Computed values

| Crystal | Symmetry | System | Functional | Remark | Result |
|---|---|---|---|---|---|
| RhAu2Bi4 | C2/m | neutral vacant gold site (next to 6 Bi and 2 Rh), calculated in a cell of 28 atoms | BEEF-vdW | - | density of states within about 0.4 eV of the Fermi level 0.504 states/eV per atom |
| ScTi2Ga4 | I4/mmm | (101)-oriented surface, slab thickness = 16.6 Å | BEEF-vdW | - | work function 4.59 eV |
| ordered PdIn0.5Ga0.5 | P63/mmc | cadmium incorporated on the indium sublattice, 1/8 substitution | r2SCAN-L | - | density of states within about 0.4 eV of the Fermi level 0.314 states/eV per atom |
| Mg3MoO6 | R3 | Au substituting for Mg (site 2 of 3), 8.33% Au | hybrid DFT (HSE06) | - | net spin moment of the cell 1 μB; largest spin moment on one atom 0.531 μB |
| Ti3Ag2 | I4/mmm | - | hybrid DFT (HSE06) | - | density of states within about 0.4 eV of the Fermi level 0.713 states/eV per atom |
| Ru2Co2NiAl5 | Amm2 | (010) surface, 4.1 Å film | DFT (r2SCAN) | - | surface energy 2.35 J/m2 |
| Cu3NiTe4 | P-43m | - | TM | - | volume 22.2 Å³/atom |
| NbIr | P4/mmm | lithium incorporated on the niobium sublattice, 1/16 substitution | hybrid DFT (HSE06) | - | density of states within about 0.4 eV of the Fermi level 0.582 states/eV per atom |
| Ti2SiAsTe2 | P-4m2 | - | HSE06+D3(BJ) | - | calculated band gap 0.00 eV |
| SnPtO4 | Cmmm | (010) surface, 6.6 Å film | DFT (r2SCAN) | - | surface energy 1.20 J/m2 |
| PbSn2S2Se | Cmc21 | (110)-oriented surface, slab thickness = 11.3 Å | DFT-PBEsol | doubtful: the cell's symmetry or starting geometry may have kept it from a lower structure | calculated band gap 0.76 eV |
| Ta2Ni3Al | P63/mmc | (10-10)-oriented surface, slab thickness = 4.2 Å | DFT (LDA) | - | work function 3.93 eV |
| BaSrHfSe4 | Pm | - | evGW@r2SCAN | - | calculated band gap 3.57 eV |
| Ti6PtGe2 | P-62m | neutral vacant titanium site (13-fold site), 27-atom supercell, referenced to the pure elements | PET-OMAD-S (machine-learned potential) | - | formation energy 3.07 eV |
| Nb2IrRh | P4/mmm | - | SevenNet-l3i5 (machine-learned potential) | - | bulk modulus 247 GPa |
| KLaTa2O6 | Fm-3m | calcium incorporated on the potassium sublattice, 1/4 substitution | DFT-PBEsol | - | substitution energy -0.08 eV |
| MgPb3S4 | R-3m | (11-20)-oriented surface, slab thickness = 8.1 Å | DFT (r2SCAN) | - | ionization energy 5.01 eV |
| MoP | I41md | (110)-oriented surface, slab thickness = 7.9 Å | BEEF-vdW | - | work function 4.66 eV |
| Ra2MnF6 | P-3m1 | - | hybrid DFT (HSE06) | - | calculated widest gap near the Fermi level 5.274 eV; calculated gap between filled and empty levels 5.274 eV; largest spin moment on one atom 4.628 μB |
| ordered Ba2Sr0.25Ca0.75NBi | I4/mmm | - | DFT (r2SCAN) | - | energy of mixing from Ba2SrNBi and Ba2CaNBi in the P4/mmm structure 0.415 meV/atom |
| BaPt2Zn2 | I4/mmm | (100)-oriented surface, slab thickness = 8.6 Å | HSE12s | doubtful: it includes the strain energy of another functional's geometry | surface energy 0.91 J/m2 |
| V5Ir | Cmmm | (010)-oriented surface, slab thickness = 12.5 Å | vdW-DF2 | - | density of states within about 0.2 eV of the Fermi level 1.111 states/eV per atom |
| HfW3N2 | P4mm | bismuth incorporated on the tungsten sublattice (site 3 of 3), 16.7% Bi-doped | optB88-vdW | - | density of states within about 0.4 eV of the Fermi level 0.418 states/eV per atom |
| ordered AlAs0.6Sb0.4 | Cm | silicon incorporated on the arsenic sublattice (site 1 of 2), 1/15 substitution | hybrid DFT (HSE06) | doubtful | substitution energy 2.23 eV |